α-quartz SiO2(0001) at an F density of 9.7 per nm², etch step (*O)SiF3 + Cl(g) → *O• + SiClF3(g) (Cl• breaking the last Si-O back bond, from the Si side; once the site has reacted with 1 HF), A = 1.44 nm² per surface cell by transition-state theory on r²SCAN+rVV10 (remark: this method missed its lab check on barriers; semilocal DFT tends to lower or remove radicals' barriers; the products lie above the transition state; without the halogen atom's spin-orbit coupling) -> log10 of the rate per empty site in s⁻¹ for gas-phase reactant at 1 Torr crossing the barrier at 25 °C -14.6, log10 of the rate per empty site in s⁻¹ for gas-phase reactant at 1 Torr crossing the barrier at 250 °C -6.6, log10 of the rate per empty site in s⁻¹ for gas-phase reactant at 1 Torr crossing the barrier at 600 °C -2.2